Computed values

CdPb2Se4Sn (space group R3m); PET-OMat-S (machine-learned potential); bulk modulus: 47 GPa